{"compound": "Sn3GeS8", "space_group": "P2/m", "system": "sheet, 2 layers", "method": "r2SCAN+D3(BJ)", "remark": "doubtful: the result may have an error that comes from the set-up or the analysis", "mean electron effective mass [electron masses]": 0.40}
{"compound": "ordered MoS0.5Se1.5", "space_group": "P3m1", "system": "Bi at the Mo position (next to 6 Se), 1 in 8", "method": "SevenNet-l3i5+D3(BJ) (machine-learned potential)", "substitution energy [eV]": 3.90}
{"compound": "ordered Sn0.2Ge0.8", "space_group": "Cm", "system": "As at the Sn position (site 2 of 2), 1 in 6", "method": "GGA-PBEsol", "substitution energy [eV]": 0.29}
{"compound": "PdSn", "space_group": "Pnma", "method": "PET-OMAD-S (machine-learned potential)", "formation energy [eV per atom]": -0.58}
{"compound": "Zn3S2Se", "space_group": "P3m1", "system": "neutral Se vacancy, 24-atom cell", "method": "HSE06@PBE", "computed widest gap near the Fermi level [eV]": 1.917, "computed gap between filled and empty levels [eV]": 1.917}
{"compound": "tetragonal TaNaO3", "space_group": "P4/mbm", "system": "neutral Na vacancy, 30-atom cell", "method": "DFT-LDA", "mean outward shift of the defect site's first shell of neighbours [Å]": 0.080, "largest shift of a host atom [Å]": 0.126}
{"compound": "cubic TiSrO3", "system": "Zr at the Ti position, 1 in 7", "method": "GGA-PBEsol", "substitution energy [eV]": -0.19}
{"compound": "HfZr2TiN2", "space_group": "Amm2", "system": "(010) surface, 7.6 Å film", "method": "optB88-vdW", "density of states within about 0.2 eV of the Fermi level [states/eV per atom]": 0.897}
{"compound": "arsenopyrite FeAsS", "system": "(001) facet, 5.2 Å film", "method": "PW91", "remark": "doubtful", "ionization potential [eV]": 4.66}
{"compound": "rubidium indium sulfide (RbInS2)", "space_group": "I-42d", "system": "(110) facet, 10.4 Å film", "method": "DFT-LDA", "computed band gap [eV]": 1.93}
{"compound": "calcium magnesium silicide (CaMgSi)", "space_group": "Pnma", "system": "(010) facet, 8.8 Å film", "method": "GGA-PBEsol", "surface energy [J/m²]": 1.07}
{"compound": "zinc-blende GaSb", "space_group": "F-43m", "system": "(110) surface, 13.0 Å film", "method": "DFT-LDA", "electron affinity [eV]": 4.19, "observed": "electron affinity 4.06 eV (single crystal, (110) face, photoelectric threshold minus gap)"}
{"compound": "Si5CGe4", "space_group": "R3m", "system": "(11-20) facet, 7.5 Å film", "method": "PET-OMAD-S (machine-learned potential)", "surface energy [J/m²]": 0.98}
{"compound": "B4 MgO", "system": "(10-10) facet, 8.6 Å film", "method": "DFT-LDA", "remark": "doubtful: it includes the strain energy of another functional's geometry", "surface energy [J/m²]": 1.54, "observed": "MgO (Fm-3m): mean surface energy 1.04 J/m² (total surface energy, extrapolated to 0 K, heat of solution)"}
{"compound": "BiSbTe3", "system": "isolated sheet", "method": "PW91", "electron affinity [eV]": 4.40}
{"compound": "Mg3H2Cl4", "space_group": "I4/mmm", "system": "(100) facet, 14.6 Å film", "method": "r2SCAN+D4", "ionization potential [eV]": 7.76}